Simulation summary

FeRhCo2 [I-4m2, tetragonal], (100) surface plane, 3.6 Å film by r2SCAN+rVV10 -> work function 4.51 eV
Ti2VSi6 [C222, orthorhombic], (001) surface plane, 12.9 Å film by r2SCAN -> work function 3.64 eV